Computed values

According to r²SCAN with semicore states, an O atom (bonded to 1 In and 2 Ga at 1.85 to 2.13 Å) in amorphous indium gallium zinc oxide with an atomic ratio of In:Ga:Zn = 1:4:1 (defect-free, melt-quenched sample 4) (remark: such values missed their lab check; a learned potential made the glass) has a ¹⁷O QCC (C_Q) of 5.51 MHz. At the r2SCAN meta-GGA level, an O atom (bonded to 3 Ga; 3.07 Å from the defect) at an O vacancy holding one H (charge -1; as H on metal; the missing O was bonded to 3 Ga; nearest metals Ga at 1.6 Å, Ga at 1.8 Å, Ga at 2.5 Å, Ga at 3.4 Å and Ga at 3.6 Å) in amorphous In-Ga oxide (In:Ga = 1:5) (remark: such values missed their lab check; a learned potential made the glass; metals trap two of the electrons, and in HSE06 such forms are almost never as stable as charge +1) shows a ¹⁷O QCC (C_Q) of 4.96 MHz and an electric-field-gradient (EFG) asymmetry η of 0.13. According to r²SCAN with semicore states, an O atom (bonded to 2 Ga and 2 Zn at 1.88 to 2.11 Å) in amorphous In-Ga-Zn oxide (In:Ga:Zn = 3:2:1) (defect-free, quenched sample 4) (remark: such values missed their lab check; a learned potential made the glass) has a ¹⁷O QCC (C_Q) of -2.69 MHz. At the LAK on r²SCAN geometries level, an O atom (bonded to 1 In and 2 Ga; to 2 In and 2 Ga without the defect; 2.74 Å from the defect) at interstitial H (charge -1; as H on metal; nearest metals Ga at 1.6 Å, In at 2.1 Å, In at 2.6 Å, In at 3.2 Å and In at 3.5 Å) in amorphous In-Ga-O with In:Ga = 2:1 (remark: such values missed their lab check; a learned potential made the glass; usually not the lowest form at this charge; the sign means little, as η is near 1) shows a ¹⁷O QCC (C_Q) of -3.96 MHz.